DFT results

Calculations on a free pair of neutral carbon and palladium atoms (lowest-lying state found, taken as positive with the positive pole at Pd) with scalar-relativistic r2SCAN yield a dipole moment with the atoms 1 Å apart of -2.90 D, a dipole moment with the atoms 1.1 Å apart of -2.20 D, a dipole moment with the atoms 1.2 Å apart of -1.48 D, a dipole moment with the atoms 1.3 Å apart of -0.77 D, a dipole moment with the atoms 1.4 Å apart of -0.10 D and a dipole moment with the atoms 1.5 Å apart of 0.51 D.
Calculations on a free pair of neutral calcium and strontium atoms (lowest-lying state found, taken as positive with the positive pole at Sr) with scalar-relativistic r2SCAN yield a dipole moment with the atoms 0.25 Å apart of 3.26 D, a dipole moment with the atoms 0.3 Å apart of 3.08 D, a dipole moment with the atoms 0.35 Å apart of 1.16 D, a dipole moment with the atoms 0.4 Å apart of 1.33 D, a dipole moment with the atoms 0.45 Å apart of 1.38 D and a dipole moment with the atoms 0.5 Å apart of 1.56 D.